When LaCuOTe (P4/nmm) (face: (0 0 1)) is calculated with a search for surface states (r²SCAN+rVV10), the calculated combined extension of occupied and unoccupied surface states into the gap is 0.50 eV, the calculated extension of filled surface states into the gap from the valence band edge is 0.00 eV and the calculated extent of unoccupied surface states into the band gap is 0.50 eV.